Calculated properties

r2SCAN gives an In atom (bonded to 6 O; 3.90 Å from the defect) at interstitial H (charge +1; as a hydroxyl; nearest metals Ga at 2.3 Å, Zn at 2.5 Å, Zn at 2.5 Å, In at 2.6 Å and Zn at 2.7 Å) in amorphous InGaZnO4 (a-InGaZnO4) (remark: not checked against measurements; a learned potential made the glass; without the cell's charged background, about 0.2 eV higher per unit of positive charge; with the core hole its sign may differ) an initial-state In 1s binding energy relative to the average for indium in the defect-free film of -0.29 eV and a ΔE_B(In 1s, initial state) with respect to the same site in the defect-free cell of 0.03 eV. r2SCAN gives an In atom (bonded to 5 O; 3.97 Å from the defect) at an O vacancy holding one H (charge -1; as H on metal; the missing O was bonded to 1 In, 1 Ga and 2 Zn; nearest metals In at 1.8 Å, Zn at 2.0 Å, Zn at 2.3 Å, Ga at 2.7 Å and Ga at 3.5 Å) in amorphous In-Ga-Zn oxide (In:Ga:Zn = 2:1:1) (remark: not checked against measurements; a learned potential made the glass; it may ionize in a larger cell; metals trap two of the electrons, and in HSE06 such forms are almost never as stable as charge +1; without the cell's charged background, about 0.2 eV higher per unit of positive charge; with the core hole its sign may differ) an initial-state In 1s binding energy relative to the average for indium in the defect-free film of 0.04 eV and a ΔE_B(In 1s, initial state) with respect to the same site in the defect-free cell of -0.06 eV. r2SCAN predicts that an In atom (bonded to 5 O; to 6 O without the defect; 2.51 Å from the defect) at an O vacancy (charge 0; the missing O was bonded to 3 In and 1 Zn; nearest metals Zn at 1.8 Å, In at 2.0 Å, In at 2.5 Å, In at 2.7 Å and Zn at 2.8 Å) in non-crystalline In-Zn oxide of metal composition In:Zn = 1:1 (remark: not checked against measurements; a learned potential made the glass; with the core hole its sign may differ) has an initial-state In 1s binding energy relative to the average for indium in the defect-free film of 0.01 eV and a ΔE_B(In 1s, initial state) with respect to the same site in the defect-free cell of 0.22 eV. r2SCAN gives an In atom (bonded to 6 O; 2.82 Å from the defect) at interstitial H (charge -1; as a hydroxyl; nearest metals In at 2.7 Å, In at 2.8 Å, In at 2.9 Å, In at 3.0 Å and In at 3.1 Å) in amorphous In2O3 (a-In2O3) (remark: not checked against measurements; a learned potential made the glass; it may ionize in a larger cell; metals trap two of the electrons, and in HSE06 such forms are almost never as stable as charge +1; without the cell's charged background, about 0.2 eV higher per unit of positive charge; with the core hole its sign may differ) an initial-state In 1s binding energy relative to the average for indium in the defect-free film of 0.14 eV and a ΔE_B(In 1s, initial state) with respect to the same site in the defect-free cell of 0.05 eV. r2SCAN gives an In atom (bonded to 5 O; 3.57 Å from the defect) at an O vacancy holding one H (charge -1; as H on metal; the missing O was bonded to 2 In and 1 Ga; nearest metals In at 1.7 Å, In at 1.8 Å, In at 2.1 Å, In at 3.0 Å and In at 3.6 Å) in amorphous In-Ga-Zn oxide (In:Ga:Zn = 4:1:1) (remark: not checked against measurements; a learned potential made the glass; it may ionize in a larger cell; metals trap two of the electrons, and in HSE06 such forms are almost never as stable as charge +1; without the cell's charged background, about 0.2 eV higher per unit of positive charge; with the core hole its sign may differ) an initial-state In 1s binding energy relative to the average for indium in the defect-free film of 0.41 eV and a ΔE_B(In 1s, initial state) with respect to the same site in the defect-free cell of -0.25 eV. r2SCAN gives an In atom (bonded to 5 O; 3.50 Å from the defect) at interstitial H (charge -1; as H on metal; nearest metals In at 1.9 Å, In at 2.0 Å, In at 2.2 Å, In at 3.2 Å and Zn at 3.3 Å) in non-crystalline In-Zn oxide of metal composition In:Zn = 5:1 (remark: not checked against measurements; a learned potential made the glass; usually not the lowest form at this charge; without the cell's charged background, about 0.2 eV higher per unit of positive charge; with the core hole its sign may differ) an initial-state In 1s binding energy relative to the average for indium in the defect-free film of 0.19 eV and a ΔE_B(In 1s, initial state) with respect to the same site in the defect-free cell of 0.10 eV. r2SCAN gives an In atom (bonded to 6 O; 3.54 Å from the defect) at an O vacancy (charge 0; the missing O was bonded to 3 In and 1 Ga; nearest metals In at 1.7 Å, Ga at 1.7 Å, In at 2.6 Å, In at 2.8 Å and In at 3.5 Å) in non-crystalline In–Ga–Zn oxide with [In]:[Ga]:[Zn] = 3:1:1 (remark: not checked against measurements; a learned potential made the glass; with the core hole its sign may differ) an initial-state In 1s binding energy relative to the average for indium in the defect-free film of -0.01 eV and a ΔE_B(In 1s, initial state) with respect to the same site in the defect-free cell of -0.07 eV. r2SCAN gives an In atom (bonded to 6 O; 3.47 Å from the defect) at an O vacancy (charge +2; the missing O was bonded to 3 In; nearest metals In at 2.3 Å, In at 2.4 Å, In at 2.7 Å, Ga at 3.0 Å and Zn at 3.1 Å) in non-crystalline In–Ga–Zn oxide with [In]:[Ga]:[Zn] = 4:2:3 (remark: not checked against measurements; a learned potential made the glass; includes a lasting rearrangement of the glass; without the cell's charged background, about 0.2 eV higher per unit of positive charge; with the core hole its sign may differ) an initial-state In 1s binding energy relative to the average for indium in the defect-free film of -0.17 eV and a ΔE_B(In 1s, initial state) with respect to the same site in the defect-free cell of -0.01 eV.